First-principles data

[binary-encounter-Bethe (BEB) theory on Hartree-Fock orbitals with an ωB97M-V threshold] gaseous NOI, name: iodooxonitrogen (remark: not checked against measurements): total ionization cross section at an incident electron energy of 10 eV = 0.0869 Å², total ionization cross section at an incident electron energy of 12 eV = 1.01 Å², total ionization cross section at an incident electron energy of 15 eV = 2.39 Å², total ionization cross section at an incident electron energy of 20 eV = 4.03 Å², total ionization cross section at an incident electron energy of 30 eV = 6.22 Å², total ionization cross section at an incident electron energy of 50 eV = 7.82 Å²
[HSE06] polar orthorhombic (Pca21) Hf0.5Zr0.5O2 with Se on 3.12% of the anion sites, stress-free, one quasi-random Hf16Zr16O62Se2 cell, single domain, axis 1 the long one and 3 along the polarization as counted from fluorite (remark: not checked against measurements): piezoelectric modulus d33 = -2.2 pm/V, piezoelectric modulus d31 = -2.3 pm/V, piezoelectric modulus d32 = -4.3 pm/V, piezoelectric modulus d15 = -4.0 pm/V, piezoelectric modulus d24 = 8.8 pm/V, effective piezoelectric coefficient d33,f of a clamped film along c = -4.33 pm/V